DFT results

Calculations on NaCuHgGeSSe3 (P1) with DFT-PBEsol yield a softest optical mode frequency at q = 0 (negative if unstable) of 30.37 cm^-1.